Calculated properties

Task: estimate the DFT (r2SCAN) result for PtCuSi (Pnma).
Answer: net magnetic moment μ 0.00 μ_B/atom

Task: estimate the DFT (PBE) result for Al$_{3}$BC (P6$_{3}$/mmc, No. 194).
Answer: net magnetic moment μ 0.00 μ_B/atom

Q: What does DFT (PBE) give for Sn$_{2}$Pt$_{13}$Ir$_{2}$Hf$_{3}$ (P4/mmm, No. 123)?
A: The net magnetic moment μ is 0.00 μ_B/atom.

Task: estimate the DFT (PBE) result for TaSCl (R3m, No. 160).
Answer: net magnetic moment μ 0.00 μ_B/atom

Task: estimate the DFT (r2SCAN) result for Ca$_{4}$SbPO (I4mm, No. 107).
Answer: net magnetic moment μ 0.00 μ_B/atom

Q: What does DFT (r2SCAN) give for Cs$_{2}$GeBr$_{2}$Cl$_{2}$ (I4/mmm, No. 139)?
A: The net magnetic moment μ is 0.00 μ_B/atom.

Task: estimate the DFT (r2SCAN) result for WCrSi$_{4}$N$_{8}$ (Pm, No. 6).
Answer: net magnetic moment μ 0.00 μ_B/atom

Q: What does DFT (PBE) give for LaBi3O6 (P31c)?
A: The net magnetic moment μ is 0.00 μ_B/atom.

Task: estimate the DFT (r2SCAN) result for AlTlPd$_{6}$ (P4/mmm, No. 123).
Answer: net magnetic moment μ 0.00 μ_B/atom

Task: estimate the DFT (r2SCAN) result for LuLaS$_{3}$ (Cmcm, No. 63).
Answer: net magnetic moment μ 0.00 μ_B/atom

Task: estimate the r2SCAN+U result for FeGa2O3(PO4) (Cm).
Answer: net magnetic moment μ 0.00 μ_B/atom

Task: estimate the r2SCAN+rVV10 result for SnCaSe$_{2}$ (P4/mmm, No. 123).
Answer: net magnetic moment μ 0.00 μ_B/atom

Q: What does DFT (r2SCAN) give for ZnPd$_{2}$Hf (Fm-3m, No. 225)?
A: The net magnetic moment μ is 0.00 μ_B/atom.

Task: estimate the DFT (r2SCAN) result for Bi2MgTiO6 (P21/c).
Answer: net magnetic moment μ 0.00 μ_B/atom

Q: What does r2SCAN+U give for VFe$_{2}$O$_{5}$F (Cc, No. 9)?
A: The net magnetic moment μ is 0.00 μ_B/atom.

Task: estimate the hybrid DFT (HSE06) result for alpha-GaLiO$_{2}$ (R-3m, No. 166).
Answer: net magnetic moment μ 0.00 μ_B/atom